amorphous InGaZnO4, O atom (bonded to 1 In, 1 Ga and 2 Zn; 3.66 Å from the defect) at interstitial H (charge -1; as a hydroxyl; nearest metals Ga at 2.7 Å, In at 2.8 Å, In at 2.8 Å, Zn at 2.9 Å and In at 2.9 Å)
functional: HSE06 on r²SCAN geometries
remark: such values missed their lab check; a learned potential made the glass; it may ionize in a larger cell; metals trap two of the electrons, and in HSE06 such forms are almost never as stable as charge +1
nuclear quadrupole coupling constant C_Q of ¹⁷O: -1.75 MHz